{"compound": "Sr2Ru4Si3Ge", "space_group": "Amm2", "system": "at 5 GPa", "method": "HSE06", "volume [Å³/atom]": 17}
{"compound": "cadmium zinc tin oxide CdZn3SnO6", "space_group": "R3m", "method": "r²SCAN+D3(BJ)", "hole conductivity effective mass (directional harmonic mean) [mₑ]": 0.405}
{"compound": "MnCo2Ga3 intermetallic", "space_group": "P4/mmm", "system": "-1.2% biaxial strain in the (110) plane", "method": "HSE06", "near-Fermi-level density of states (DOS, window half-width ≈ 0.2 eV) [states/eV per atom]": 0.259, "spin polarization ratio near the Fermi energy [%]": -19.28, "maximum local spin moment [Bohr magnetons]": 4.218, "strain energy per atom [meV/atom]": 14.70, "mean in-plane stress σ∥ (positive = tensile) [GPa]": -5.188}
{"compound": "BaZn intermetallic", "space_group": "Pm-3m", "method": "PET-OMAD-S (machine-learned potential)", "remark": "without LO-TO splitting", "highest phonon wavenumber at q = 0 (without LO–TO splitting) [cm⁻¹]": 103}
{"compound": "AgIn3Sb2Te2", "space_group": "P-4m2", "system": "+3% biaxial strain in the (001) plane", "method": "PET-OMAD-S+D3(BJ) (machine-learned potential)", "remark": "without LO-TO splitting", "highest phonon wavenumber at q = 0 (without LO–TO splitting) [cm⁻¹]": 182}
{"compound": "AuCuSi", "space_group": "F-43m", "method": "SevenNet-l3i5 (machine-learned potential)", "aggregate compressional wave velocity VP [km s⁻¹]": 4.181, "speed of sound (shear waves, polycrystal) [km s⁻¹]": 1.660, "elastic-constant Debye temperature TD [K]": 221.9}
{"compound": "Ba2IrNiO6", "space_group": "Fm-3m", "method": "LDA", "near-Fermi-level density of states (DOS, window half-width ≈ 0.4 eV) [states/eV per atom]": 0.987, "maximum local spin moment [Bohr magnetons]": 0.000, "spin polarization ratio near the Fermi energy [%]": -9.76}
{"compound": "HfSeH2", "space_group": "R3m", "system": "-2.25% biaxial strain in the (0001) plane, other dimensions held", "method": "r2SCAN", "lowest optical phonon frequency at Γ (imaginary shown as negative) [cm⁻¹]": 177.7}
{"compound": "DyFe2O6", "space_group": "P-31m", "method": "HISS", "calculated band gap [eV]": 0.0}
{"compound": "ordered Ba0.25Sr0.75Si0.25Ge0.75", "space_group": "Pmm2", "method": "PET-MAD-S 1.6 (machine-learned potential)", "formation enthalpy [eV per atom]": -0.7}
{"compound": "ordered Mg1.5Cd0.5OS", "space_group": "C2", "method": "r2SCAN", "static εr": 8}
{"compound": "ordered Cd0.625Hg0.125Zn0.25S", "space_group": "P3m1", "method": "PBEsol", "calculated lowest direct band-gap energy E_dir [eV]": 0.670}
{"compound": "Cs2Li4BiSb", "space_group": "Pmm2", "method": "HSEsol+SOC", "volume [Å³/atom]": 32}
{"compound": "magnesium aluminum selenide Mg3Al2Se6", "space_group": "R3", "method": "HSE06", "calculated band gap [eV]": 3.1}
{"compound": "palladium thallium fluoride PdTl2F6", "space_group": "Fm-3m", "system": "-1.5% uniaxial strain along [110]", "method": "PET-MAD-S 1.6 (machine-learned potential)", "strain energy per atom [meV/atom]": 0.337, "applied uniaxial stress (σ > 0 for tension) [GPa]": -0.402}
{"compound": "LaCu2BiO2S2", "space_group": "P4mm", "system": "on the lattice of LaCu2BiO2Se2", "method": "SevenNet-l3i5 (machine-learned potential)", "remark": "without LO-TO splitting", "highest phonon wavenumber at q = 0 (without LO–TO splitting) [cm⁻¹]": 410}